{"compound": "gas-phase reaction PMe2(NCO) → PMe2 + NCO", "method": "a collision-limit estimate on r2SCAN-D4//PBE0-D3(BJ)", "remark": "not checked against measurements", "upper-limit estimate of log10(k_∞ / s⁻¹) at T = 200 °C": -21.2, "upper-limit estimate of log10(k_∞ / s⁻¹) at T = 300 °C": -14.3, "upper-limit estimate of log10(k_∞ / s⁻¹) at T = 400 °C": -9.4}
{"compound": "low-density amorphous InGaZnO4 (5.53 g/cm³)", "system": "O atom (bonded to 1 In, 1 Ga and 1 Zn; 3.84 Å from the defect) at an O vacancy holding two H (charge +2; as one H on metal and a hydroxyl; the missing O was bonded to 1 In, 1 Ga and 1 Zn; nearest metals Zn at 1.9 Å, In at 2.1 Å, Ga at 2.7 Å, Zn at 3.4 Å and Zn at 3.4 Å)", "method": "HSE06 on r2SCAN geometries", "remark": "such values missed their lab check; a learned potential made the glass; the sign means little, as η is near 1", "¹⁷O quadrupolar coupling constant C_Q [MHz]": 4.73}